Computed values

* A15 Nb3Ir: r2SCAN, corrected for spin-orbit coupling formation energy -0.50 eV/atom
* La2O2(SO4) in #15: revPBE+D3 longitudinal speed of sound 5.40 km/s, transverse speed of sound 2.73 km/s, Debye temperature 378 K [expt.: Debye temperature 360 K (powder, calorimetric, common value for Y, La, Eu compounds, ±50 K)]
* CsGdCdSe3 in #63: LAK formation energy -1.55 eV/atom
* AlSb: rVV10 elastic constant C33 75.3 GPa, elastic constant C44 36.1 GPa, elastic constant C66 36.1 GPa [expt.: C44 41.6 GPa (cubic ZnS structure)]